Computed values

- SiGe [P-6m2], (11-20) surface, 11.7 Å film, hydrogen-capped: PET-MAD-S 1.6 (machine-learned potential) surface energy relative to the bulk and H2 molecules 0.337 J/m²
- 3C-SiC [F-43m], (110) surface, 6.2 Å film, hydrogen-capped: optB88-vdW (remark: doubtful: it includes the strain energy of another functional's geometry) surface energy relative to the bulk and H2 molecules 0.127 J/m²
- diamond-cubic Ge(111) slab [Fd-3m, cubic], slab thickness 16.6 Å, H-passivated: PBE surface energy relative to the bulk and H2 molecules 0.296 J/m²
- Si-I(111) slab, slab thickness 6.3 Å, H-passivated: LAK (remark: doubtful: it includes the strain energy of another functional's geometry) surface energy relative to the bulk and H2 molecules 0.036 J/m²
- SnGe(110) slab [F-43m, cubic], slab thickness 11.0 Å, H-passivated: MACE-MPA-0 (machine-learned potential) surface energy relative to the bulk and H2 molecules 0.376 J/m²
- hexagonal diamond Sn(10-10) slab [P6_3/mmc, hexagonal], slab thickness 11.9 Å, H-passivated: PET-OMat-S (machine-learned potential) surface energy relative to the bulk and H2 molecules 0.366 J/m²